formula	space group	case	theory	result
Ba2Sr2As2O	I4/mmm	-	HSE06 with spin–orbit coupling	undoped Seebeck coefficient (600 K) -155 μV/K; undoped Seebeck coefficient (900 K) -180 μV/K
Zn3V2O8	Cmce	electrons	HSE06 with spin–orbit coupling	Seebeck coefficient at 300 K (doping 1e+18 per cm³) -734 μV/K; Seebeck coefficient at 300 K (doping 1e+19 per cm³) -535 μV/K; Seebeck coefficient at 300 K (doping 1e+20 per cm³) -337 μV/K; Seebeck coefficient at 300 K (doping 1e+21 per cm³) -139 μV/K